Computed values

1. Si dangling bond (backed by three O) with B in place of the Si near the interface of SiO2 on Si0.5Ge0.5(001) strained to Si, at a depth of 3.2 Å in amorphous SiO₂ from interface 2: DFT (r2SCAN) (remark: one site in one model; shallow levels aren't counted) charge state stable throughout the band gap of Si₀.₅Ge₀.₅ 0.00 e